First-principles data

HSE06 predicts that In3Sc2YN6 in No. 156 ((0001) in-plane biaxial strain of +2%) has a calculated smallest valence-to-conduction band gap at the same k-point of 2.474 eV.
PW91 gives Ni3PtGe4 in No. 6 ((100) in-plane biaxial strain of +0.5%) a calculated band gap of 0.00 eV.
PBE+D3(BJ) predicts that Mo3WS8 in No. 187 has a calculated band gap of 0.78 eV.
PW91 gives MoHfN2 in No. 164 (remark: doubtful) an average band velocity magnitude at E_F of 3.465 10⁵ m/s.
PBE+D3(BJ) gives ZrHfS4 in No. 10 a frequency of the lowest Γ-point optical mode (negative values denote imaginary frequencies) of 64.14 cm⁻¹.
PBE gives ZnPd2Ti in No. 225 a D(E) averaged from about 0.2 eV below to about 0.2 eV above E_F of 0.776 states/eV per atom and an average band velocity magnitude at E_F of 3.616 10⁵ m/s.
PBEsol gives Hg2SSe in No. 160 (remark: doubtful) an atomic volume of 27.2 A^3/atom.
r2SCAN gives VW2Ti3N6 in No. 38 a D(E) averaged from about 0.4 eV below to about 0.4 eV above E_F of 0.379 states/eV per atom.